transition-state theory on optB88-vdW//r2SCAN+rVV10 predicts that the reaction [C5H9O2]* + Hf(NMe2)4 → NMe2* + [C5H9O2]Hf(NMe2)3 (Hf(NMe2)4 = tetrakis(dimethylamido)hafnium) at a full inhibitor layer of pivalic acid (bound by tBuCOOH + OH* → C5H9O2* + H2O; 2.8 per nm²), less one molecule per cell, on amorphous SiO2 with 4.1 OH per 100 Å² of surface (1.45 nm² cell, gas at 10 Pa) (remark: not checked against measurements; an unconfirmed saddle; one patch of a glass that a learned potential made; the separated products may be too high; the slab has a lower form; with estimated vibrations) has a log10(net TOF / s⁻¹) at 150 °C, without competing reactions of -7.6, a log10(net TOF / s⁻¹) at 250 °C, without competing reactions of -7.1 and a log10(net TOF / s⁻¹) at 350 °C, without competing reactions of -6.8.
RPBE//rev-vdW-DF2 predicts that c-C(CC)CHCHCHCHCH/Mo(111) (remark: the same calculation in rev-vdW-DF2 missed its lab check) has an energy of formation from CH4(g) and H2(g) of 9.48 eV.
transition-state theory on rev-vdW-DF2//r2SCAN+rVV10 predicts that the etch step (*N)2(*NH)Si(NH2) + HI(g) → (*N)2(*NH)SiI + NH3(g) (HI replacing NH2) on Si3N4(0001) (β phase) covered by NH2 at 6.0 per nm² and NH at 6.0 per nm² (1.50 nm² cell) (remark: r2SCAN+rVV10 missed its lab check on barriers; a higher saddle may lie on the way; the saddle covers only a later part of the step; the saddle may be that of another motion) has a log10 of the pseudo-first-order rate constant in s⁻¹ per free site, from the gas at 1 Torr and 25 °C of -11.2, a log10 of the pseudo-first-order rate constant in s⁻¹ per free site, from the gas at 1 Torr and 250 °C of -5.0, a log10 of the pseudo-first-order rate constant in s⁻¹ per free site, from the gas at 1 Torr and 600 °C of -1.7, a log10 k_forward (s⁻¹) from the initial state, 25 °C of -16.6, a log10 k_forward (s⁻¹) from the initial state, 250 °C of -3.5 and a log10 k_forward (s⁻¹) from the initial state, 600 °C of 3.5.
rev-vdW-DF2 gives c-C(CH3)CH2CH2CHCH/Ir(211) (remark: this method missed its lab check) an energy of formation from CH4(g) and H2(g) of 3.13 eV.
r2SCAN+rVV10 gives a freestanding (111)-oriented ZrO2 thin film 8 cation layers thick, cut from the ferroelectric orthorhombic Pca2_1 phase (polar axis c, with 4 × (O replaced by 2 F) on each face per 46 Å² cell) (remark: not checked against measurements; the k-mesh can miss a band edge) an Eea relative to the bulk conduction-band edge (positively polarised face) of 3.47 eV and an electron affinity (EA) based on the bulk conduction band edge, on the face with negative polarisation charge of 5.36 eV.
RPBE gives diffusion of the Ni self-interstitial along the metastable form of the coincidence interface of Si-terminated NiSi2(111) with N-terminated TiN(111) (matched at 7:12 surface cells, rotated by 10.9°, TiN strained by -2.8% and -2.8%) (remark: the same calculation in r2SCAN missed its lab check; an idealized interface; the defect's lowest form includes an antisite, and might come apart; the clean interface may be only metastable) an Em along [-101] of 1.46 eV and an Em along [1-21] of 1.46 eV.
DFT-HSE06 gives V_O–2F complex near the interface of a-HfO2 on a-In3GaZn2O8 (0.5 Å into the amorphous In3GaZn2O8 from interface 1) (remark: one site in one model; a lower structure may be missing; not checked against measurements) a binding energy against dissociation into 2 free F atoms (positive = bound), at EF = EV of amorphous In3GaZn2O8 of 6.01 eV and an energy required to remove 2 F as free atoms, with EF at the mid-gap of amorphous In3GaZn2O8 of 8.27 eV.
TASK on r2SCAN+rVV10 geometries predicts that a shorted MIM structure with rhodium-terminated RhAl(001) plates and a (001)-oriented P4mm BaTiO3 insulator (16 cation planes thick, ending in TiO2 below and BaO above, CsCl-type RhAl strained to fit the film, abrupt single-domain model, polarized toward the top interface) (remark: not checked against measurements; the electrode is strained by up to 5.7%) has an electric field in the film perpendicular to the interfaces (positive in the polarisation direction) of 0.2 MV/cm.
r2SCAN + T-matrix and Boltzmann transport gives a Hf substitutional on Ga in GaN (charge +1, no free-carrier scattering, 1e20 defects/cm³) (remark: this method missed its lab check on dopants that give free carriers; the defect's scattering is probably a little low) an average phonon-defect relaxation rate 1/τ at 1 THz, force-constant change only of 0.066 ns⁻¹, an average phonon-defect relaxation rate 1/τ at 1.5 THz, force-constant change only of 0.34 ns⁻¹, an average phonon-defect relaxation rate 1/τ at 2 THz, force-constant change only of 1.1 ns⁻¹, an average phonon-defect relaxation rate 1/τ at 3 THz, force-constant change only of 6.4 ns⁻¹, an average phonon-defect relaxation rate 1/τ at 4 THz, force-constant change only of 27 ns⁻¹ and an average phonon-defect relaxation rate 1/τ at 6 THz, force-constant change only of 12 ns⁻¹.
DD-RSH-CAM predicts that a Sc substitutional on Ge in zinc-blende GeSi has a r_min(Sc–Si), charge state q = 0 of 2.57 Å, a Sc dopant offset from the lattice site at q = 0 of 0.64 Å, a r_min(Sc–Si), charge state q = -1 of 2.66 Å and a Sc dopant offset from the lattice site at q = -1 of 1.03 Å.
DFT-r2SCAN predicts that an ordered alloy with Ga substituting for 1 of 16 Si atoms in Si (space group Fd-3m) (neutral Si15Ga cell of symmetry F-43m, in tension along [111], other stresses relaxed) has an E_strain at tensile strain ε = 1% of 0.9 meV per atom, an E_strain at tensile strain ε = 2.5% of 5.5 meV per atom, an E_strain at tensile strain ε = 5% of 22.5 meV per atom, an E_strain at tensile strain ε = 7.5% of 51.2 meV per atom, an E_strain at tensile strain ε = 10% of 90.9 meV per atom and an E_strain at tensile strain ε = 12.5% of 140.1 meV per atom.
RPBE-D3//r2SCAN+rVV10 predicts that Hf(NMe2)4 adsorbed on diamond(100)-(2×1), with one H on each dimer atom (coverage 0.99 per nm², intact) (remark: not checked against measurements) has an adsorption energy (negative if bound) of -0.71 eV.